According to PBEsol, Ti2ZrC3 [I4/mmm] (remark: doubtful) has a Drude ħω_p (ab-plane component) of 2.774 eV.
At the PBEsol level, RhCuAg₂ [P4/mmm] shows a Drude ħω_p (ab-plane component) of 6.376 eV, a bare c-axis plasma frequency ωp,c of 4.864 eV, a ρ0λ averaged over transport directions of 7.780 10⁻¹⁶ Ω m², a ρλ figure of merit for basal-plane transport of 6.483 10⁻¹⁶ Ω m², a ρλ figure of merit for c-axis transport of 12.97 10⁻¹⁶ Ω m² and a Voigt-Reuss-Hill Poisson ratio ν_VRH of 0.356.